DFT results

Formula; Space group; Theory; Remark; Result
Na2TiF6 (sodium fluorotitanate); P321; r2SCAN; without LO-TO splitting; highest Γ-point phonon frequency 634 cm⁻¹
Ba3Sc2WO9; P-3m1; r2SCAN; -; highest polar LO phonon frequency 772 cm⁻¹